- GaYSi in Imma, #74: r2SCAN elastic stiffness constant C11 121 GPa, elastic stiffness constant C12 46.2 GPa, elastic stiffness constant C13 61.9 GPa, elastic stiffness constant C22 168 GPa, elastic stiffness constant C23 52.7 GPa, elastic stiffness constant C33 218 GPa
- Sc2SbTe in R3m, #160: r2SCAN+rVV10 elastic stiffness constant C11 112 GPa, elastic stiffness constant C12 39.0 GPa, elastic stiffness constant C13 48.5 GPa, elastic stiffness constant C33 128 GPa, elastic stiffness constant C44 47.9 GPa, elastic stiffness constant C14 -10.5 GPa
- ordered Cs0.5Rb0.5C in Pnma, #62: r2SCAN elastic stiffness constant C11 22.3 GPa, elastic stiffness constant C12 11.8 GPa, elastic stiffness constant C13 12.8 GPa, elastic stiffness constant C22 31.3 GPa, elastic stiffness constant C23 15.6 GPa, elastic stiffness constant C33 29.0 GPa
- La2Pd2Cu3 in C2/m: r2SCAN elastic stiffness constant C11 132 GPa, elastic stiffness constant C12 64.7 GPa, elastic stiffness constant C13 51.4 GPa, elastic stiffness constant C22 125 GPa, elastic stiffness constant C23 59.7 GPa, elastic stiffness constant C33 94.3 GPa